DFT results

Calculations on YScTi (space group I4mm) with SevenNet-l3i5 (machine-learned potential) yield a polycrystalline shear modulus in the Voigt-Reuss-Hill approximation of 15.66 GPa, a Young's modulus E in the Hill approximation of 43.65 GPa, an elastic constant C<sub>11</sub> of 94.23 GPa, an elastic constant C<sub>12</sub> of 45.73 GPa, an elastic constant C<sub>13</sub> of 62.97 GPa and an elastic constant C<sub>33</sub> of 85.98 GPa.
With PET-OMAD-S (machine-learned potential), we obtain for monoclinic RbTlHgS<sub>2</sub> (space group P2/c) a polycrystalline shear modulus in the Voigt-Reuss-Hill approximation of 4.39 GPa, a Young's modulus E in the Hill approximation of 11.47 GPa, a highest zone-center phonon frequency of the computed cell of 354.7 cm⁻¹, a Poisson's ratio from the Hill-averaged bulk and shear moduli of 0.307, a polycrystalline P-wave velocity of 1.675 km/s and a v<sub>t</sub> (polycrystal) of 0.884 km/s.
Calculations on tetragonal Rb<sub>2</sub>KTeH (space group P4/mmm) with PET-OMat-S (machine-learned potential) yield a polycrystalline shear modulus in the Voigt-Reuss-Hill approximation of 9.19 GPa, a Young's modulus E in the Hill approximation of 22.55 GPa, an elastic constant C<sub>11</sub> of 28.94 GPa, an elastic constant C<sub>12</sub> of 5.35 GPa, an elastic constant C<sub>13</sub> of 6.63 GPa and an elastic constant C<sub>33</sub> of 28.59 GPa.
With PET-OMAD-S (machine-learned potential), we obtain for tetragonal AuCuInGaTe<sub>4</sub> (space group I-4) a polycrystalline shear modulus in the Voigt-Reuss-Hill approximation of 17.89 GPa, a Young's modulus E in the Hill approximation of 48.01 GPa, an elastic constant C<sub>11</sub> of 65.36 GPa, an elastic constant C<sub>12</sub> of 43.83 GPa, an elastic constant C<sub>13</sub> of 43.21 GPa and an elastic constant C<sub>33</sub> of 63.59 GPa.
With PET-OMat-S (machine-learned potential), we obtain for orthorhombic Ni<sub>9</sub>FeSn<sub>2</sub> (space group Immm) a polycrystalline shear modulus in the Voigt-Reuss-Hill approximation of 63.33 GPa, a Young's modulus E in the Hill approximation of 168.8 GPa, a highest zone-center phonon frequency of the computed cell of 261.0 cm⁻¹, a ΔE<sub>mix</sub> vs. I4/mmm Ni<sub>3</sub>Sn and I4/mmm Ni<sub>3</sub>Fe of 21.81 meV atom⁻¹, a Poisson's ratio from the Hill-averaged bulk and shear moduli of 0.332 and a polycrystalline P-wave velocity of 5.224 km/s.
Calculations on tetragonal MgAg<sub>2</sub>GeS<sub>4</sub> (space group I-4) with PET-MAD-S 1.6 (machine-learned potential) yield a polycrystalline shear modulus in the Voigt-Reuss-Hill approximation of 15.01 GPa, a Young's modulus E in the Hill approximation of 41.24 GPa, an elastic constant C<sub>11</sub> of 68.27 GPa, an elastic constant C<sub>12</sub> of 49.21 GPa, an elastic constant C<sub>13</sub> of 48.14 GPa and an elastic constant C<sub>33</sub> of 64.17 GPa.
Calculations on orthorhombic SrPbSb<sub>2</sub>O<sub>4</sub>Cl<sub>2</sub> (space group Amm2) with PBEsol yield a polycrystalline shear modulus in the Voigt-Reuss-Hill approximation of 27.30 GPa, a Young's modulus E in the Hill approximation of 70.25 GPa, a Poisson's ratio from the Hill-averaged bulk and shear moduli of 0.286, a polycrystalline P-wave velocity of 3.875 km/s and a v<sub>t</sub> (polycrystal) of 2.120 km/s.
With PBEsol, we obtain for orthorhombic KCuO (space group Cmcm) a polycrystalline shear modulus in the Voigt-Reuss-Hill approximation of 10.02 GPa, a Young's modulus E in the Hill approximation of 26.92 GPa, a Poisson's ratio from the Hill-averaged bulk and shear moduli of 0.344, a polycrystalline P-wave velocity of 3.670 km/s and a v<sub>t</sub> (polycrystal) of 1.792 km/s.
With r²SCAN, we obtain for triclinic Au<sub>2</sub>AlAsS<sub>4</sub> (space group P1) (remark: doubtful: it relaxed to a cell whose proportions differ from the given one's by over 8%) a polycrystalline shear modulus in the Voigt-Reuss-Hill approximation of 9.50 GPa, a Young's modulus E in the Hill approximation of 24.66 GPa, a highest zone-center phonon frequency of the computed cell of 488.7 cm⁻¹, a Poisson's ratio from the Hill-averaged bulk and shear moduli of 0.299, a polycrystalline P-wave velocity of 2.526 km/s and a v<sub>t</sub> (polycrystal) of 1.353 km/s.
Calculations on Sc3In3AlN7 (space group R3m) with PET-OMAD-S (machine-learned potential) yield a polycrystalline shear modulus in the Voigt-Reuss-Hill approximation of 110.8 GPa, a Young's modulus E in the Hill approximation of 279.8 GPa, an elastic constant C<sub>11</sub> of 366.1 GPa, an elastic constant C<sub>12</sub> of 128.6 GPa, an elastic constant C<sub>13</sub> of 100.3 GPa and an elastic constant C<sub>33</sub> of 377.2 GPa.
With PBEsol, we obtain for monoclinic SrMg<sub>3</sub>SnN<sub>4</sub> (space group Cm) a polycrystalline shear modulus in the Voigt-Reuss-Hill approximation of 48.00 GPa, a Young's modulus E in the Hill approximation of 124.3 GPa, a Poisson's ratio from the Hill-averaged bulk and shear moduli of 0.294, a polycrystalline P-wave velocity of 6.120 km/s and a v<sub>t</sub> (polycrystal) of 3.303 km/s.
With GAM, we obtain for tetragonal Al<sub>5</sub>P<sub>2</sub>AsSb<sub>2</sub> (space group I-4m2) a polycrystalline shear modulus in the Voigt-Reuss-Hill approximation of 39.78 GPa, a Young's modulus E in the Hill approximation of 98.08 GPa, an elastic constant C<sub>11</sub> of 122.1 GPa, an elastic constant C<sub>12</sub> of 20.45 GPa and an elastic constant C<sub>13</sub> of 41.81 GPa.